First-principles data

Task: estimate the r2SCAN result for a random alloy of AgAl0.875Ga0.125Se2 (space group I-42d).
Answer: formation energy per atom -0.7 eV/atom

Q: What does r2SCAN give for a randomly mixed alloy of Ir₀.₀₆₇Si₀.₉₃₃C (space group F4̄3m, cubic)?
A: The formation energy per atom is -0.2 eV/atom.

Q: What does r2SCAN give for yttrium(III) fluoride (YF₃) (space group P3̄c1, trigonal)?
A: The formation energy per atom is -4.5 eV/atom.
Experimentally, YF3 (Pnma) has a formation enthalpy of -1718.8 kJ/mol (298 K).

Task: estimate the r2SCAN result for a randomly mixed alloy of AgAl₀.₉In₀.₁O₂ (space group R3̄m, rhombohedral).
Answer: formation energy per atom -2.1 eV/atom